compound  space group  case  functional  remark  near-Fermi-level density of states (DOS, window half-width ≈ 0.4 eV) [states/eV per atom]
MoNbS$_4$  P-6m2  neutral Nb$_{\mathrm{Mo}}$ defect, 24-atom cell  GGA-PBE  doubtful  0.476